- product complex of the gas-phase ligand exchange Al(CH3)2Cl + Al(N(CH3)2)3 → Al(N(CH3)2)(CH3)2 + Al(N(CH3)2)2Cl, multiplicity: singlet: ωB97X-D3(BJ) Al–Cl separation for the bond created by the reaction 2.14 Å, aluminum-chlorine bond order from Mayer analysis for the bond that the reaction forms 1.14